Calculations on Mo1 Ru2 Si1 (space group #123) with DFT (PBEsol) yield a density of states within about 0.2 eV of the Fermi level of 0.592 states/eV per atom, a mean Fermi velocity of 5.242 10⁵ m/s, a shear modulus (Hill average) of 147.6 GPa, a Young's modulus (Hill average) of 380.0 GPa, an elastic constant C11 of 529.4 GPa and an elastic constant C12 of 134.0 GPa.

With DFT (PBEsol), we obtain for a (001)-oriented Ta1 V5 W6 surface (space group #71) (thickness t = 13.0 Å) a density of states within about 0.2 eV of the Fermi level of 0.873 states/eV per atom.

With DFT-LDA, we obtain for the (11-20) surface of Sc2Pd3Sn2 (space group R3m) (4.5 Å film) a density of states within about 0.2 eV of the Fermi level of 0.595 states/eV per atom.

With HSE06 hybrid DFT, we obtain for the (110) surface of PdNi2Zn3 (space group P4/mmm) (7.8 Å film) (remark: doubtful) a density of states within about 0.2 eV of the Fermi level of 0.385 states/eV per atom.

With r2SCAN meta-GGA, we obtain for a thin (100)-oriented layer of Al2 Ti1 V1 (~8 Å slab cut parallel to {110} of the tetragonal parent structure, with Ga occupying the outermost Al sites) a density of states within about 0.2 eV of the Fermi level of 0.682 states/eV per atom.

With r2SCAN meta-GGA, we obtain for a (11-20)-oriented Co2 La6 Rh1 surface (space group #162) (thickness t = 10.4 Å) a density of states within about 0.2 eV of the Fermi level of 0.857 states/eV per atom.

With HSE06 hybrid DFT, we obtain for the (11-20) surface of La2AuZnSi2 (space group P-6m2) (6.4 Å film) a density of states within about 0.2 eV of the Fermi level of 0.402 states/eV per atom.

Calculations on the (100) surface of TiV5 (space group Cmmm) (8.6 Å film) with optB88-vdW yield a density of states within about 0.2 eV of the Fermi level of 1.649 states/eV per atom.